Simulation summary

| Formula | Space group | Method | Result |
|---|---|---|---|
| half-Heusler MgCuBi | - | r2SCAN | mean phonon frequency (Mg) 186 cm-1; mean phonon frequency (Cu) 133 cm-1; mean phonon frequency (Bi) 85 cm-1 |
| Ba₇Ti(BO₃)₆ | #148 | r2SCAN | mean phonon frequency (Ba) 99 cm-1; mean phonon frequency (Ti) 314 cm-1; mean phonon frequency (B) 877 cm-1; mean phonon frequency (O) 444 cm-1 |
| Zr₂Se₃S | #31 | r2SCAN+rVV10 | mean phonon frequency (Zr) 150 cm-1; mean phonon frequency (Se) 149 cm-1; mean phonon frequency (S) 246 cm-1 |
| NiScF₅ | #15 | r2SCAN+U | mean phonon frequency (Ni) 244 cm-1; mean phonon frequency (Sc) 295 cm-1; mean phonon frequency (F) 294 cm-1 |
| RbI₃ | #62 | r2SCAN+rVV10 | mean phonon frequency (Rb) 61 cm-1; mean phonon frequency (I) 70 cm-1 |
| BaSrMgAs2 | Cmc21 | r2SCAN+rVV10 | mean phonon frequency (Ba) 91 cm-1; mean phonon frequency (Sr) 106 cm-1; mean phonon frequency (Mg) 221 cm-1; mean phonon frequency (As) 132 cm-1 |
| Cs₂WS₄ | #62 | r2SCAN+rVV10 | mean phonon frequency (Cs) 57 cm-1; mean phonon frequency (W) 160 cm-1; mean phonon frequency (S) 228 cm-1 |
| CuCr5Se8 | F-43m | r2SCAN | mean phonon frequency (Cu) 130 cm-1; mean phonon frequency (Cr) 208 cm-1; mean phonon frequency (Se) 152 cm-1 |
| Bi2NiO6 | Pnnm | r2SCAN+U | mean phonon frequency (Bi) 147 cm-1; mean phonon frequency (Ni) 236 cm-1; mean phonon frequency (O) 405 cm-1 |
| KC3O5N4H | P-1 | r2SCAN | mean phonon frequency (K) 116 cm-1; mean phonon frequency (C) 907 cm-1; mean phonon frequency (O) 484 cm-1; mean phonon frequency (N) 792 cm-1; mean phonon frequency (H) 1657 cm-1 |
| C₄H₆CoO₆ | #14 | r2SCAN+U+rVV10 | mean phonon frequency (Co) 213 cm-1; mean phonon frequency (H) 1694 cm-1; mean phonon frequency (C) 897 cm-1; mean phonon frequency (O) 511 cm-1 |
| K₂LiCoH₆ | #164 | r2SCAN | mean phonon frequency (K) 113 cm-1; mean phonon frequency (Li) 392 cm-1; mean phonon frequency (Co) 221 cm-1; mean phonon frequency (H) 1084 cm-1 |